First-principles data

β-Si3N4, rhodium-on-silicon substitution, each chemical potential set to the energy per atom of the pure element | r2SCAN with HSE06 band edges (remark: not checked against measurements) | formation energy (EF = Eg/2): 7.07 eV | ground-state defect charge for EF − EV = Eg/2: -1 e
cubic ZrC [Fm-3m, No. 225], (111) cleavage, cleaved along a stepped path, lateral cell parameters 6.66 Å, 6.66 Å and 60° | RPBE on rescaled r2SCAN geometries (remark: not checked against measurements; may depend on the slab's thickness) | relaxed work of separation W_sep for the lowest-energy structure found with r2SCAN (both surfaces combined): 4.81 J/m^2
Cl-terminated Ge(100)-(2×1), one Cl per dimer atom, etch step (*Ge)GeCl3 → *GeCl + GeCl2(g) (GeCl2 leaving; once the site has reacted with 2 HCl), 1.28 nm² surface cell | transition-state theory on HSE06-D3(BJ)//r2SCAN+rVV10 (remark: r2SCAN+rVV10 missed its lab check on barriers; includes the strain of a crowded layer) | log10(k/s⁻¹) for barrier crossing at 25 °C: -4.5 | log10(k/s⁻¹) for barrier crossing at 250 °C: 3.1 | log10(k/s⁻¹) for barrier crossing at 600 °C: 7.2
product complex of the gas-phase ligand exchange Cu(iPr-amd) + Al(CH3)2Cl → CuCl + Al(iPr-amd)(CH3)2, singlet; iPr-amd: N,N'-diisopropylacetamidinate | ωB97X-D3(BJ) | Mayer bond order for the additional inter-reactant Cu-H bond: 0.15 | bond length d_C–Al of the additional bond between the two reacting species: 2.33 Å | Mayer bond order for the additional inter-reactant C-Al bond: 0.13 | total Hirshfeld charge of the reactant 1 fragment: 0.34 e
gaseous SiPhCl2⁻, singlet, anion of: dichloro(phenyl)silicon | ωB97X-D3(BJ) | centre-to-ligand Si–C distance: 1.937 Å | centre-to-ligand Si–Cl distance: 2.205 Å | C-Si-Cl bond angle: 96 deg | θ_Cl-Si-Cl: 97 deg
non-crystalline Ta2O5 with 4.7 surface OH groups per square nanometer, reaction O-H* + MoCl5 → O-MoCl4* + HCl at a full inhibitor layer of acetylacetone (enol) (bound by Hacac + OH* → C5H7O2* + H2O; 3.1 per nm²), supercell area 1.27 nm², p_gas = 10 Pa | transition-state theory on r2SCAN+rVV10 (remark: not checked against measurements; one patch of a glass that a learned potential made; the slab has a lower form; with estimated vibrations) | log10 of the prefactor of the reaction from the adsorbed state in s⁻¹ at 400 °C: 12.7 | log k (base 10, k in s⁻¹) for the surface reaction from the adsorbed state at 400 °C: 3.5
HfBr4 on the hydroxylated (0001) face of alpha-phase Al2O3 bearing 15.3 bridging OH nm⁻², molecular adsorption, coverage 0.73 nm⁻² | r2SCAN+rVV10 | sum of the net atomic Bader charges over the adsorbate: -0.10 e | shift in the local vacuum level above the surface upon adsorption: 2.08 eV
sixfold-coordinated site on ScF3(100), reaction Sc* + 3 F* + 3 HCl(g) → Sc vacancy + ScCl3(g) + 3 HF(g) at a top Sc atom (originally bonded to 6 F), 1.62 nm² surface cell | HSE06-D3(BJ)//r2SCAN+rVV10 (remark: r2SCAN+rVV10 missed its lab check on which materials etch; includes a rearrangement of the surface; the vacancy's form may be peculiar to r2SCAN+rVV10) | energy of the overall reaction per atom removed: 5.30 eV
pristine Ru(0001), reaction Ru(dmbd)(CO)3 → Ru(dmbd)(CO)2* + CO* (Ru(dmbd)(CO)3 = tricarbonyl(2,3-dimethylbutadiene)ruthenium) at a full inhibitor layer of pyridine (bound by pyridine → pyridine*; 2.5 per nm²), less one molecule per cell,, 1.57 nm² supercell | r2SCAN+rVV10 (remark: an unconfirmed saddle) | shorter of the two reacting Ru-C distances at the TS: 2.28 Å | d_long(Ru-C) of the reacting pairs at the TS: 2.44 Å | r‡(Ru–Ru) of the reacting pair: 2.77 Å
W replacing Ga near the interface of an amorphous Al2O3 layer on amorphous InGaZnO4, within non-crystalline InGaZnO4, 2.4 Å from interface no. 1 | TASK (remark: one site in one model; one charge is only metastable; the glass itself may hold the carrier; the same calculation in HSE06 missed its lab check) | E(+3/+2) − EV, with EV of amorphous InGaZnO4: 2.53 eV
FeCl2(10-14), reaction Fe* + 2 Cl* + 2 PMe3(g) → Fe vacancy + FeCl2(PMe3)2(g) at a top Fe atom (originally bonded to 5 Cl), 1.50 nm² cell | RPBE//r2SCAN+rVV10 (remark: not checked against measurements; includes a rearrangement of the surface; its electronic state is in doubt; the vacancy's form may be peculiar to r2SCAN+rVV10) | energy of the overall reaction per atom removed: -1.66 eV
Cu2O(100) with 5.6×10¹⁴ cm⁻² bridging OH (copper native oxide model), reaction Ru(tmm)(CO)3 → Ru(tmm)(CO)2* + CO (Ru(tmm)(CO)3 = tricarbonyl(trimethylenemethane)ruthenium) at a full inhibitor layer of (dimethylamino)trimethylsilane (bound by SiMe3(NMe2) + H* → SiC3H9* + C2H7N; 2.8 per nm²), less one molecule per cell,, supercell area 1.43 nm², p_gas = 10 Pa | transition-state theory on r2SCAN+rVV10 (remark: not checked against measurements; with estimated vibrations) | log10(net TOF / s⁻¹) at 150 °C, without competing reactions: -13.6 | log10(net TOF / s⁻¹) at 250 °C, without competing reactions: -11.4 | log10(net TOF / s⁻¹) at 350 °C, without competing reactions: -9.8
LaMo6S8 [R-3], r2SCAN structure | r2SCAN with spin–orbit coupling | resistivity–mean free path product for transport along a, constant-λ approximation: 89.2 ×10⁻¹⁶ Ω m² | ρλ along the c axis at constant λ: 26.6 ×10⁻¹⁶ Ω m² | ρ·λ (constant-MFP model, with ρ taken as 3/Tr σ): 49.9 ×10⁻¹⁶ Ω m²
NH2 adsorbed on bare Pt(111), coverage 0.94 per nm², intact | RPBE (remark: the same calculation in r2SCAN+rVV10 missed its lab check) | adsorption energy, negative when adsorption is favourable: -2.09 eV
gaseous Rh(EtCp)(C2H4)2 | PBE0-D3(BJ) | min. d(Rh-C) (central atom–ligand): 2.105 Å | max. Rh-C bond length (central atom to ligand): 2.280 Å | IAO atomic charge at the Rh center: 0.76 e | Bader charge of the central Rh atom: 0.51 e
low-density non-crystalline InGaZnO4 (mass density 4.75 g/cm³), O atom (bonded to 2 In and 1 Ga; to 2 In, 1 Ga and 1 Zn without the defect; 3.17 Å from the defect) at an O vacancy holding one H (charge +1; as H on metal; the missing O was bonded to 2 Ga and 1 Zn; nearest metals Zn at 2.0 Å, Ga at 2.5 Å, Ga at 3.3 Å, In at 3.6 Å and In at 3.7 Å) | DFT-r2SCAN (remark: not checked against measurements; a learned potential made the glass; includes a lasting rearrangement of the glass; without the cell's charged background, about 0.2 eV higher per unit of positive charge; with the core hole its sign may differ) | initial-state O 1s core-level shift (CLS) from the mean O binding energy in the defect-free film: 0.52 eV | ΔEB(O 1s, initial state) with respect to the same site in the defect-free cell: -0.33 eV
ligand-exchange pathway from MoO2F2 + SiH2Cl2 to MoO2ClF + SiH2ClF in the gas phase | ωB97M-V//ωB97X-D3(BJ) (remark: not checked against measurements) | enthalpic barrier at 298 K from infinitely separated reactants along the singlet reaction path: 45.2 kJ mol⁻¹
clean h-La2O3(0001), reaction La* + 3 Hhfac(g) → La vacancy holding 3 H + La(hfac)3(g) at a top La atom (originally bonded to 6 O), 1.20 nm² surface cell | HSE06-D3(BJ)//r2SCAN+rVV10 (remark: r2SCAN+rVV10 missed its lab check on which materials etch) | energy of the overall reaction per atom removed: -2.24 eV
gas-phase reaction Al(CH3CH(CH2)CH3)2(CH2CHCH2) → Al(CH3CH(CH2)CH3)(CH2CHCH2)(CH3) + CH3CHCH2 | transition-state theory on PBE0-D3(BJ) with Lindemann falloff (remark: the same calculation in ωB97M-V missed its lab check on main-group rates; a bond opens before this saddle, over an unknown barrier) | log10(k_max / s⁻¹) at 300 °C in 100 Pa N2, with k_max an upper bound on the rate constant: -0.6
α-cristobalite SiO2(101) with 4.9 single Si-OH groups per nm², reaction O-SiMe3* + Hf(NEtMe)4 → O-Hf(NEtMe)3* + SiMe3(NEtMe) (inhibitor's displacement; following O-H* + SiMe3(NMe2) → O-SiMe3* + HNMe2; the grafted Si is bonded to one O of the surface), 1.63 nm² surface cell | RPBE//r2SCAN+rVV10 (remark: not checked against measurements; a higher saddle may lie on the way; includes a rearrangement after desorption) | overall energy barrier including desorption (largest rise from any state to a later one): 4.39 eV
gas-phase reaction BH2F → BF + H2 | CCSD(T)//PBE0-D3(BJ) (remark: not checked against measurements) | reaction enthalpy at 298 K: 197.3 kJ mol⁻¹
V_N defect in the interface region of Si3N4 on Si(001), 3-coordinated site (all Si) in amorphous Si3N4, 1.6 Å away from interface 2 | DFT-HSE06 (remark: one site in one model; shallow levels aren't counted) | single stable charge state over the full range of EF in the Si gap: 1 e
amorphous Zr2Al2O7, one H2O molecule, at one cell's lowest site, centred 1.09 Å from the nearest atom of the undisturbed glass, closest contact H to O 1.35 Å | rev-vdW-DF2 on r2SCAN+rVV10 geometries (remark: not checked against measurements; a learned potential made the glass; bonds of the glass change; for the intact gas, which may also react with the glass) | ΔE_sol (free gas → dissolved state, negative if exothermic): 0.17 eV
gaseous RuF2(NH2), name: amidodifluororuthenium | ωB97M-V//ωB97X-D3(BJ) | proportion of Ru 4d character in the extra electron's orbital in the optimised anion structure: 72 % | proportion of Ru 5s character in the extra electron's orbital in the optimised anion structure: 23 % | RMS radius of the excess-electron orbital in the relaxed anion: 1.4 Å
HfO2, tetragonal, S.G. P42/nmc, cation sites 3.12% In and 3.12% Nb, zero pressure, one Hf30InNbO64 SQS | r2SCAN+rVV10 | theoretical density: 10.338 g/cm³ | effective frequency of the polar phonons: 140 cm⁻¹
a-MoO3 surface (4.1 OH nm⁻²) representing the native oxide of molybdenum, reaction O-H* + SiMe2(NMe2)2 → O-SiMe2(NMe2)* + HNMe2 (SiMe2(NMe2)2 = bis(dimethylamino)dimethylsilane), 1.46 nm² supercell | optB88-vdW//r2SCAN+rVV10 (remark: not checked against measurements; one patch of a glass that a learned potential made) | reaction energy from the separated reactants to the separated products: -1.25 eV
fcc Ag, boron interstitial, ground-state configuration along the migration path | DFT-r2SCAN (remark: the same calculation in PBEsol missed its lab check) | isotropic elastic dipole (positive for lattice expansion): 7.3 eV
AlF3(ads) → AlF2(ads) + F(ads) on Al-terminated RuAl(100) | rev-vdW-DF2 (remark: this method missed its lab check) | activation energy from the adsorbed reactant: 1.08 eV | energy of the activated complex relative to the reactant in the gas phase: -1.64 eV
bond scission of adsorbed CH3CNHCH that gives CH3CNCH* and H* on iridium (111) | harmonic transition-state theory on r2SCAN+rVV10//rev-vdW-DF2 (remark: the same calculation in rev-vdW-DF2 missed its lab check on barriers) | 200 °C forward rate constant, log10(k/s⁻¹): -5.9 | 300 °C forward rate constant, log10(k/s⁻¹): -2.5 | 400 °C forward rate constant, log10(k/s⁻¹): -0.2 | log10 of the reverse rate constant in s⁻¹ at 300 °C, per site at unit coverages: 0.9
non-crystalline In–Ga–Zn oxide with [In]:[Ga]:[Zn] = 5:1:6, Zn atom (neighbours O at 1.92, 1.93 and 2.04 Å; nearest metal In at 2.88 Å; 1.83 Å from the defect) at an O vacancy (charge +1; the missing O was bonded to 3 In and 1 Zn; nearest metals Zn at 1.8 Å, In at 2.3 Å, In at 2.5 Å, In at 2.8 Å and In at 2.9 Å) | HSE06 on r2SCAN geometries (remark: not checked against measurements; a learned potential made the glass; it may ionize in a larger cell; the isotropic part lacks core polarization; this form is never the stable one in HSE06) | ⁶⁷Zn isotropic hf coupling: 215 MHz | ⁶⁷Zn hyperfine principal value (smallest in magnitude): 206 MHz | ⁶⁷Zn HFC tensor principal value of intermediate magnitude: 208 MHz | largest-magnitude principal component of the zinc-67 hyperfine interaction: 230 MHz
[PtCl(H2O)3]+ (solvent: water), square-planar coordination, spin singlet | B3LYP-D4/C-PCM with no outer waters | largest harmonic wavenumber: 3771 cm⁻¹
atomic F adsorbed on Si-terminated tetragonal MoSi2(112) precovered with 9.7 F per nm², surface cell area 1.24 nm² | r2SCAN+rVV10//rev-vdW-DF2 (remark: the same calculation in rev-vdW-DF2 missed its lab check on clean surfaces; the surface itself rearranges; may include a further rebuilding of the surface) | surface binding energy of the adsorbate, Eb (negative if bound): -4.57 eV | change in E_ads with respect to the pristine surface (positive = less strongly bound): 0.97 eV